bare silicon (100) with p(2×2) dimer buckling, one impact of a neutral 25 eV Br atom, normal incidence, impact parameter 1.79 Å to a topmost Si and 0.84 Å to a second Si 1.4 Å below the top, T = 0 K / RPBE molecular dynamics (remark: not checked against measurements; one trajectory, not a mean) / largest depth attained by Br along the inward normal from the uppermost host atom (negative above it) 3.34 Å / largest recoil energy over all atoms of the slab 5.60 eV